Computed values

With DFT-PBEsol, we obtain for monoclinic lutetium tungsten nitride (LuWN3) (space group Pm, No. 6) a mass density of 9.240 g/cm³, an average nearest-neighbor distance ⟨dNN⟩ of 1.938 angstrom, a unit-cell edge length a of 4.002 angstrom, a b of 3.535 angstrom, a c of 5.460 angstrom and a conventional-cell β of 111.2 deg. Calculations on monoclinic magnesium zinc cadmium telluride (MgZnCd2Te4) (space group Cm, No. 8) with DFT (LDA) yield an atomic volume of 30.9 Å3/atom. Calculations on rhombohedral gold tin antimonide (Au2SnSb) (space group R-3m, No. 166) (ε_biax = +0.75% in the (11-20) plane) with DFT-PBEsol yield a N(E) within ~0.2 eV of EF of 0.465 states/eV per atom, a mean carrier speed at the Fermi energy of 10.09 10⁵ m/s, a strain-induced change in total energy of 0.838 meV/atom and an average in-plane stress (σxx + σyy)/2 (tensile > 0) of 0.684 GPa. With SevenNet-l3i5 (machine-learned potential), we obtain for monoclinic CsK3Au2BiSb (space group Pm, No. 6) (remark: doubtful: it relaxed to a cell whose proportions differ from the given one's by over 8%) a transverse sound velocity vt of the polycrystalline aggregate of 0.837 km s⁻¹ and a Debye temperature from elastic constants of 83.11 K. Calculations on orthorhombic scandium aluminum nitride (Sc3AlN4) (space group Amm2, No. 38) with DFT-HSE06 yield a mass density of 3.282 g/cm³, an average nearest-neighbor distance ⟨dNN⟩ of 1.995 angstrom, a unit-cell edge length a of 3.397 angstrom, a b of 8.210 angstrom, a c of 7.904 angstrom and a mean separation ⟨d⟩ between aluminum and its 4 closest neighbors of 1.946 angstrom. Calculations on B3 BeSe (at 10 gigapascals) with DFT-r2SCAN yield an atomic volume of 15.5 Å3/atom. With DFT-r2SCAN, we obtain for orthorhombic tin silicide (Sn2Si3) (space group Imm2, No. 44) (at 6 gigapascals) a lowest zone-center optical phonon frequency (negative if imaginary) of 33.48 cm-1. Calculations on monoclinic BeCu2BrCl3 (space group Cm, No. 8) ((010) plane strained biaxially by -2.4%, remaining dimensions unchanged) with PET-OMat-S (machine-learned potential) (remark: without LO-TO splitting) yield an ω_max(Γ) of 543 cm-1. With DFT-PBEsol, we obtain for orthorhombic MgZr3Cu2NiAl2 (space group Amm2, No. 38) a Debye temperature from elastic constants of 403.3 K. Calculations on tetragonal indium aluminum arsenide (In4AlAs5) (space group I-4m2, No. 119) with DFT-HSE06 yield a calculated min. direct gap of 0.762 eV and an orientationally averaged effective hole mass (harmonic average) of 0.111 m_e. With TPSS, we obtain for tetragonal TaCu2 intermetallic (space group I4/mmm, No. 139) (remark: doubtful: it includes the strain energy of another functional's geometry) a formation energy of 0.12 eV per atom. Calculations on monoclinic Li2Ga2Se3Te (space group C2, No. 5) with DFT-r2SCAN (remark: without LO-TO splitting) yield an ω_max(Γ) of 338 cm-1. With DFT-PBEsol, we obtain for tetragonal zirconium arsenide (Zr2As) (space group I4/mmm, No. 139) (uniaxial strain ε = +2% along [001]) an atomic volume of 19.3 Å3/atom. Calculations on orthorhombic Cu5Ga intermetallic (space group Cmmm, No. 65) (ε_biax = +2% in the (001) plane) with DFT-r2SCAN (remark: doubtful) yield a strain-induced change in total energy of 4.426 meV/atom. With PET-OMat-S (machine-learned potential), we obtain for trigonal SnSi5C6 (space group P3m1, No. 156) a formation energy of 0.01 eV per atom. With DFT-PBEsol, we obtain for tetragonal HfZrMoPd intermetallic (space group P4mm, No. 99) a C13 of 113.0 GPa, a C33 of 246.1 GPa, a C44 of 50.28 GPa, a ħω_p (directional average) of 4.370 eV, an unscreened plasma energy in the basal plane of 4.531 eV and an intraband plasma frequency ωp (E ∥ c) of 4.028 eV. Calculations on cubic MgSc2In intermetallic (space group Fm-3m, No. 225) with r2SCAN-L yield an atomic volume of 22.1 Å3/atom. With DFT-PBEsol, we obtain for HfIrRhIn (space group I-4m2) an atomic volume of 16.5 Å3/atom. Calculations on trigonal Sn2Ge3C (space group P3m1, No. 156) ((10-10) plane strained biaxially by +2.4%, remaining dimensions unchanged) with DFT-HSE06 yield a calculated E_gap of 0.00 eV. With DFT-PBEsol, we obtain for tetragonal GdTeSe2O (space group P4/nmm, No. 129) (+1.2% shear deformation between [100] and [001]) an average nearest-neighbor distance ⟨dNN⟩ of 2.517 angstrom, a smallest first-neighbour distance of oxygen of 2.295 angstrom and a largest O–ligand distance in the first coordination shell of 2.297 angstrom. Calculations on tetragonal calcium palladium boride (CaPd3B) (space group P4mm, No. 99) (+3% shear deformation between [001] and [110]) with mBEEF yield a N(E) within ~0.2 eV of EF of 0.385 states/eV per atom, a strain-induced change in total energy of 0.653 meV/atom and a τ of 0.415 GPa. Calculations on tetragonal Sc6Zn2AlIn3 intermetallic (space group I4mm, No. 107) with DFT-r2SCAN yield a formation energy of -0.50 eV per atom. With DFT-PBEsol, we obtain for monoclinic ScAsSe3 (space group P2_1/m, No. 11) an orientationally averaged effective hole mass (harmonic average) of 0.501 m_e, a shear modulus (VRH average) of 21.13 GPa, a Young's modulus (Voigt–Reuss–Hill average) of 53.50 GPa, a VRH Poisson's ratio of 0.266 and a polycrystalline longitudinal elastic wave velocity vl of 3.648 km s⁻¹. Measurements on Cu2In (η, P63/mmc) find a formation enthalpy of -24 kJ/mol, or -0.0829 eV/atom. Calculations on Cu2In (space group I4/mmm) with DFT-PBEsol yield a formation energy of 0.04 eV per atom. Calculations on ZnHfS2O (space group Cc) with MACE-MPA-0 (machine-learned potential) (remark: doubtful: the cell and its end members may not have kept one structure) yield a formation energy referenced to the R3c phases of ZnHfO3 and ZnHfS3 of 2.874 meV/atom. Calculations on orthorhombic ScPdAg intermetallic (space group Cmcm, No. 63) (+1.5% shear deformation between [010] and [100]) with DFT-PBEsol yield a N(E) within ~0.2 eV of EF of 0.484 states/eV per atom, a strain-induced change in total energy of 0.754 meV/atom and a τ of 0.952 GPa. Calculations on Hg2Be3S3Te2 (space group R3m) with DFT-HSE06 yield an atomic volume of 21.8 Å3/atom. Calculations on monoclinic TaNbGe2Si2 (space group C2/m, No. 12) with SOGGA yield a formation energy of -0.50 eV per atom. With DFT-PBEsol, we obtain for rhombohedral CsLuTeSe (space group R3m, No. 160) (remark: without LO-TO splitting) an ω_max(Γ) of 157 cm-1. With DFT-PBEsol, we obtain for tetragonal LiBSe2 (space group I-42d, No. 122) (at 4.5 gigapascals) an atomic volume of 16.3 Å3/atom. With r2SCAN+SOC, we obtain for LaLuSbTe (space group R3m) a N(E) within ~0.2 eV of EF of 0.409 states/eV per atom and a mean carrier speed at the Fermi energy of 6.326 10⁵ m/s. Calculations on tetragonal barium ruthenium rhodium silicide (Ba2RuRhSi2) (space group P-4m2, No. 115) with PET-MAD-S 1.6 (machine-learned potential) yield a lowest zone-center optical phonon frequency (negative if imaginary) of 69.98 cm-1.